Within r2SCAN+rVV10, a full inhibitor layer of 2,2,6,6-tetramethyl-3,5-heptanedione (enol) (bound by Hthd → C11H19O2* + ½ H2) on TiN (100), bare (1.7 molecules per nm² in a 1.78 nm² surface cell) is found to have an average length of the O–Ti bonds anchoring the molecules to the surface of 1.97 angstrom, a mean Bader charge summed over the atoms of a molecule's largest adsorbed fragment of -0.87 e and a μ_cell(inhibited) − μ_cell(uninhibited), positive for the positive end outward of 0.23 e Å.